{"formula": "Y2Pt9Sb (yttrium platinum antimonide)", "sg": "P4/mmm, #123", "xc": "r²SCAN", "nearest neighbours (Pt–Pt) [Å]": 2.84, "nearest neighbours (Pt–Sb) [Å]": 2.84, "nearest neighbours (Y–Pt) [Å]": 2.88}
{"formula": "KCaInTe3", "sg": "Cmcm", "xc": "r2SCAN+rVV10", "nearest neighbours (In–Te) [Å]": 2.74, "nearest neighbours (Ca–Te) [Å]": 3.19, "nearest neighbours (K–Te) [Å]": 3.57}
{"formula": "NaB6C6N12H30I", "sg": "R-3, #148", "xc": "r2SCAN+rVV10", "nearest neighbours (N–H) [Å]": 1.02, "nearest neighbours (C–N) [Å]": 1.16, "nearest neighbours (B–H) [Å]": 1.21, "nearest neighbours (Na–N) [Å]": 2.43, "nearest neighbours (H–I) [Å]": 2.67}
{"formula": "Ce2AcUS8", "sg": "Pmmm", "xc": "r²SCAN", "nearest neighbours (U–S) [Å]": 2.68, "nearest neighbours (Ce–S) [Å]": 2.79, "nearest neighbours (Ac–S) [Å]": 2.99}
{"formula": "La4BiTeS2", "sg": "Imma, #74", "xc": "r2SCAN+rVV10", "nearest neighbours (La–S) [Å]": 2.96, "nearest neighbours (La–Bi) [Å]": 3.24, "nearest neighbours (La–Te) [Å]": 3.25}
{"formula": "Sn2AsS", "sg": "R-3m, #166", "xc": "r²SCAN", "nearest neighbours (Sn–As) [Å]": 2.86, "nearest neighbours (Sn–S) [Å]": 2.90}
{"formula": "Se2F", "sg": "P1, #1", "xc": "r2SCAN+rVV10", "nearest neighbours (Se–F) [Å]": 1.89, "nearest neighbours (Se–Se) [Å]": 2.29}
{"formula": "CaCdSi2O6", "sg": "P-1, #2", "xc": "r²SCAN", "nearest neighbours (Si–O) [Å]": 1.59, "nearest neighbours (Cd–O) [Å]": 2.17, "nearest neighbours (Ca–O) [Å]": 2.30}